[r2SCAN+rVV10] short-circuited W(110)/Hf₀.₅Zr₀.₅O₂(001)/W(110) capacitor with a polar Pca2_1 film, 8 cation planes thick, ordered alloy, bcc W strained to fit the film, abrupt single-domain model, polarization counted from cubic fluorite, with 1/2 O removed and 1/2 N added for each outermost cation at its top interface, polarized toward the top interface (remark: not checked against measurements): out-of-plane polarization in the film's middle as a share of the bulk's = 95 %
[r2SCAN+rVV10] short-circuited Pt(111)/wurtzite Zn₀.₆₇Mg₀.₃₃O(0001)/Pt(111) capacitor, single-domain film of 8 cation layers, minority cations ordered in zigzag chains, sharp interfaces, fcc Pt electrodes strained to the film lattice (remark: not checked against measurements): out-of-plane polarization in the film's middle as a share of the bulk's = 102 %
[r2SCAN+rVV10] short-circuited Ru(0001)/Hf₀.₅Zr₀.₅O₂(111)/Ru(0001) capacitor with a polar Pca2_1 film, 6 cation planes thick, ordered alloy, hcp Ru strained to fit the film, abrupt single-domain model, polarization counted from cubic fluorite, with W in place of all the outermost cations and 1 O added for each outermost cation at its top interface, polarized away from the top interface (remark: not checked against measurements; the film became distorted at an interface): out-of-plane polarization in the film's middle as a share of the bulk's = 109 %
[r2SCAN+rVV10] a shorted capacitor of wurtzite AlN (0001) between Mo(110) electrodes, 12 cation planes thick, bcc Mo strained to fit the film, abrupt single-domain model (remark: not checked against measurements): out-of-plane polarization in the film's middle as a share of the bulk's = 101 %
[r2SCAN+rVV10] short-circuited capacitor of tetragonal P4mm PbTiO₃(001) with VN(001) electrodes, 17 cation planes thick, ending in TiO2, rock-salt VN strained to fit the film, abrupt single-domain model (remark: not checked against measurements; the electrode is strained by up to 5.3%; carriers spilled into the film in r2SCAN+rVV10, so barriers and fields reflect a pinned band edge, not the interface): out-of-plane polarization in the film's middle as a share of the bulk's = 86 %
[r2SCAN+rVV10] tetragonal (P4mm) PbTiO₃(001) sandwiched between RuO₂-terminated SrRuO₃(001) electrodes under short-circuit conditions, 17 cation planes thick, ending in PbO, cubic perovskite SrRuO3 strained to fit the film, abrupt single-domain model, with Sr in place of all the outermost cations at its top interface, polarized toward the top interface (remark: not checked against measurements; carriers spilled into the film in r2SCAN+rVV10, so barriers and fields reflect a pinned band edge, not the interface): out-of-plane polarization in the film's middle as a share of the bulk's = 58 %
[r2SCAN+rVV10] short-circuited Cu(111)/wurtzite GaN(0001)/Cu(111) capacitor, thickness = 8 cation planes, misfit strain applied to the fcc Cu electrodes, abrupt interfaces and a single domain assumed (remark: not checked against measurements): out-of-plane polarization in the film's middle as a share of the bulk's = 100 %
[r2SCAN+rVV10] short-circuited TiN(111)/Hf₀.₅Zr₀.₅O₂(001)/TiN(111) capacitor with a polar Pca2_1 film and Ti-terminated electrodes, 8 cation planes thick, ordered alloy, rock-salt TiN strained to fit the film, abrupt single-domain model, polarization counted from cubic fluorite, with 1 O added for each outermost cation at its top interface, polarized away from the top interface (remark: not checked against measurements; the film became distorted at an interface): out-of-plane polarization in the film's middle as a share of the bulk's = 80 %
[r2SCAN+rVV10] a shorted capacitor of wurtzite Al0.67Sc0.33N (0001) between Ru(0001) electrodes, 6 cation planes thick, ordered alloy with zigzag chains of the rarer cation, hcp Ru strained to fit the film, abrupt single-domain model (remark: not checked against measurements; the film is so thin that its interfaces distort its middle): out-of-plane polarization in the film's middle as a share of the bulk's = 102 %
[r2SCAN+rVV10] a shorted capacitor of wurtzite Al0.67Sc0.33N (0001) between Ti-ended TiN(111) electrodes, 8 cation planes thick, ordered alloy with zigzag chains of the rarer cation, rock-salt TiN strained to fit the film, abrupt single-domain model, with 1/3 N removed for each outermost cation at its top interface, polarized toward the top interface (remark: not checked against measurements; the electrode is strained by up to 5.6%): out-of-plane polarization in the film's middle as a share of the bulk's = 100 %
[r2SCAN+rVV10] tetragonal (P4mm) PbTiO₃(001) sandwiched between SrO-terminated SrVO₃(001) electrodes under short-circuit conditions, tFE = 17 cation layers, TiO₂-terminated, cubic perovskite SrVO₃ strained to the FE lattice, sharp interfaces, single domain (remark: not checked against measurements; carriers spilled into the film in r2SCAN+rVV10, so barriers and fields reflect a pinned band edge, not the interface): out-of-plane polarization in the film's middle as a share of the bulk's = 72 %
[r2SCAN+rVV10] short-circuited Mo(110)/Hf₀.₅Zr₀.₅O₂(001)/Mo(110) capacitor with a polar Pca2_1 film, 8 cation layers, chemically ordered alloy, body-centered cubic Mo strained into lattice match with the film, sharp-interface monodomain model, P relative to Fm-3m fluorite, top-interface N excess of 1/2 per terminating cation, polarized from bottom to top (remark: not checked against measurements): out-of-plane polarization in the film's middle as a share of the bulk's = 101 %
[r2SCAN+rVV10] short-circuited Al(111)/wurtzite Al₀.₆₇Sc₀.₃₃N(0001)/Al(111) capacitor, 8 cation planes thick, ordered alloy with zigzag chains of the rarer cation, fcc Al strained to fit the film, abrupt single-domain model, with 1/3 F added for each outermost cation at its top interface, polarized toward the top interface (remark: not checked against measurements; an electrode reconstructed): out-of-plane polarization in the film's middle as a share of the bulk's = 98 %
[r2SCAN+rVV10] shorted parallel-plate capacitor made of (0001)-oriented WZ GaN and (111)-oriented, tantalum-terminated TaC electrodes, 8-cation-layer monodomain film, rock-salt TaC electrodes strained to match it (remark: not checked against measurements; an interface reacted; a band edge is near the Fermi level in r2SCAN+rVV10, so carriers may spill into the film): out-of-plane polarization in the film's middle as a share of the bulk's = 99 %
[r2SCAN+rVV10] tetragonal (P4mm) BaTiO₃(001) sandwiched between SrO-terminated SrRuO₃(001) electrodes under short-circuit conditions, 17 cation planes thick, ending in TiO2, cubic perovskite SrRuO3 strained to fit the film, abrupt single-domain model, with Zr in place of all the outermost cations at its top interface, polarized away from the top interface (remark: not checked against measurements; a band edge is near the Fermi level in r2SCAN+rVV10, so carriers may spill into the film): out-of-plane polarization in the film's middle as a share of the bulk's = 77 %